formula  symmetry  case  functional  QTAIM atomic charge of Sc in the ground state [e]  shift in the QTAIM atomic charge of Sc from its value in the defect-free crystal [e]
cubic Sc2O3  Ia-3  Al on Sc's site next to F on O's site, charge +1, on the Sc site with 6 O at 2.12 Å, atom: Sc with 5 O at 2.03 to 2.16 Å and 1 F at 2.27 Å, 2.3 Å from the defect  r²SCAN  2.08  0.01